scalar-relativistic LDA predicts that the yttrium–indium neutral-atom pair in isolation (lowest electronic state found, relative to the separate atoms) (remark: not checked against measurements) has an interaction energy (0.3 Å apart) of 11196.8 eV, an interaction energy (0.35 Å apart) of 7680.4 eV, an interaction energy (0.4 Å apart) of 5333.9 eV, an interaction energy (0.45 Å apart) of 3773.8 eV, an interaction energy (0.5 Å apart) of 2762.4 eV and an interaction energy (0.6 Å apart) of 1589.6 eV.
scalar-relativistic MP2 predicts that the vanadium–silver neutral-atom pair in isolation (lowest electronic state found, relative to the separate atoms) (remark: not checked against measurements) has an interaction energy (0.7 Å apart) of 560.0 eV, an interaction energy (0.8 Å apart) of 325.8 eV, an interaction energy (0.9 Å apart) of 198.1 eV, an interaction energy (1 Å apart) of 124.0 eV, an interaction energy (1.1 Å apart) of 78.73 eV and an interaction energy (1.2 Å apart) of 50.34 eV.
scalar-relativistic LDA predicts that the helium–xenon neutral-atom pair in isolation (lowest electronic state found, relative to the separate atoms) (remark: the same calculation in r2SCAN missed its lab check on noble gases' repulsion below 80 eV) has an interaction energy (2.4 Å apart) of 0.289 eV, an interaction energy (2.6 Å apart) of 0.113 eV, an interaction energy (2.8 Å apart) of 0.032 eV, an interaction energy (3 Å apart) of -0.001 eV and an interaction energy (3.25 Å apart) of -0.013 eV.
scalar-relativistic Hartree-Fock gives the calcium–yttrium neutral-atom pair in isolation (lowest electronic state found, relative to the separate atoms) (remark: not checked against measurements) an interaction energy (1.2 Å apart) of 68.73 eV, an interaction energy (1.3 Å apart) of 48.76 eV, an interaction energy (1.4 Å apart) of 35.03 eV, an interaction energy (1.5 Å apart) of 25.41 eV, an interaction energy (1.6 Å apart) of 18.55 eV and an interaction energy (1.8 Å apart) of 10.00 eV.
scalar-relativistic PBE0 gives the carbon–nickel neutral-atom pair in isolation (lowest electronic state found, relative to the separate atoms) (remark: not checked against measurements) an interaction energy (1.4 Å apart) of -2.333 eV.
scalar-relativistic MP2 predicts that the hydrogen–xenon neutral-atom pair in isolation (lowest electronic state found, relative to the separate atoms) (remark: not checked against measurements) has an interaction energy (0.05 Å apart) of 10035.7 eV, an interaction energy (0.07 Å apart) of 6263.0 eV, an interaction energy (0.1 Å apart) of 3635.0 eV, an interaction energy (0.125 Å apart) of 2519.6 eV, an interaction energy (0.15 Å apart) of 1846.8 eV and an interaction energy (0.2 Å apart) of 1109.5 eV.
scalar-relativistic PBE0 predicts that an isolated pair of neutral F and V atoms (lowest electronic state found, relative to the separate atoms) (remark: not checked against measurements) has an interaction energy (0.9 Å apart) of 45.98 eV, an interaction energy (1 Å apart) of 26.70 eV, an interaction energy (1.1 Å apart) of 14.19 eV, an interaction energy (1.2 Å apart) of 6.093 eV, an interaction energy (1.3 Å apart) of 1.067 eV and an interaction energy (1.4 Å apart) of -2.154 eV.
scalar-relativistic r2SCAN predicts that the aluminum–gold neutral-atom pair in isolation (lowest electronic state found, relative to the separate atoms) (remark: not checked against measurements) has an interaction energy (0.25 Å apart) of 9633.0 eV, an interaction energy (0.3 Å apart) of 6171.7 eV, an interaction energy (0.35 Å apart) of 4156.2 eV, an interaction energy (0.4 Å apart) of 2901.1 eV, an interaction energy (0.45 Å apart) of 2069.3 eV and an interaction energy (0.5 Å apart) of 1500.9 eV.
scalar-relativistic CCSD(T) gives the phosphorus–cesium neutral-atom pair in isolation (lowest electronic state found, relative to the separate atoms) (remark: not checked against measurements) an interaction energy (1 Å apart) of 162.9 eV, an interaction energy (1.1 Å apart) of 113.4 eV, an interaction energy (1.2 Å apart) of 78.47 eV, an interaction energy (1.3 Å apart) of 53.64 eV, an interaction energy (1.4 Å apart) of 36.21 eV and an interaction energy (1.5 Å apart) of 24.22 eV.
scalar-relativistic MP2 gives the yttrium–tantalum neutral-atom pair in isolation (lowest electronic state found, relative to the separate atoms) (remark: not checked against measurements; lacks spin-orbit coupling, which matters here; less sure, as one determinant describes the pair poorly) an interaction energy (2.2 Å apart) of -2.613 eV.
scalar-relativistic Hartree-Fock predicts that the sodium–thallium neutral-atom pair in isolation (lowest electronic state found, relative to the separate atoms) (remark: not checked against measurements; lacks spin-orbit coupling, which matters here) has an interaction energy (0.9 Å apart) of 183.6 eV, an interaction energy (1 Å apart) of 119.8 eV, an interaction energy (1.1 Å apart) of 78.36 eV, an interaction energy (1.2 Å apart) of 51.38 eV, an interaction energy (1.3 Å apart) of 34.27 eV and an interaction energy (1.4 Å apart) of 23.31 eV.
scalar-relativistic PBE0 predicts that the iron–osmium neutral-atom pair in isolation (lowest electronic state found, relative to the separate atoms) (remark: not checked against measurements) has an interaction energy (0.7 Å apart) of 706.3 eV, an interaction energy (0.8 Å apart) of 393.3 eV and an interaction energy (0.9 Å apart) of 225.9 eV.